Y2CH2 (P-3m1), cell and coordinates from the r²SCAN meta-GGA by r2SCAN + Boltzmann transport with a constant mean free path (remark: this method missed its lab check; the mean Hall coefficient's sign depends on the scattering that is assumed) => ordinary Hall coefficient for B ∥ a and ωcτ ≪ 1 at 295 K (RH < 0 for electrons) -57.0 ×10⁻¹⁰ m³/C, weak-field ordinary Hall constant at 295 K for a c-axis field (positive if hole-like) -37.5 ×10⁻¹⁰ m³/C, ordinary ⟨RH⟩ (295 K, B → 0, orientation average) -50.5 ×10⁻¹⁰ m³/C
hydroxylated wurtzite ZnO(0001) with 5.6 bridging OH per nm², plus 7.4 HF per nm² adsorbed on it, simulation cell with a 1.08 nm² cross-section parallel to the surface by HSE06//r2SCAN+rVV10 (remark: a rebuilt layer, which a real surface needn't reach; the polar slab has an unscreened field) => vacuum level offset between the modified and unmodified surfaces (modified minus unmodified), referenced to the bulk-like region of the slab 2.03 eV
InCl2⁻ formation through loss of neutral NC4H8 in DEA to gaseous InCl2(NC4H8), ligand: pyrrolidino by ωB97M-V//ωB97X-D3(BJ) (remark: not checked against measurements) => thermodynamic threshold energy at 0 K -0.99 eV
hydroxylated alpha-phase Al2O3 (0001) with 15.3 × 10¹⁴ bridging OH groups per cm², Si atom (in C2H7OSi; bonded to O and 2 C, and to O of the surface) of the adsorbed product of the step O-SiMe2(NMe2)* + H2O → O-SiMe2(OH)* + HNMe2 (earlier: SiMe2(NMe2)2 binds at O-H and loses NMe2 as HNMe2), adsorbed at a surface density of 0.73 × 10¹⁴ per cm² by r2SCAN+rVV10 (remark: the product may have lower forms) => internuclear distance of the silicon-oxygen bond 1.66 angstrom, length of the shortest silicon–carbon bond 1.86 angstrom, length of the longest silicon–carbon bond 1.87 angstrom, d(Si–O_surf) 1.65 angstrom, height h above the top non-H atom of the adsorbate-free slab 1.8 angstrom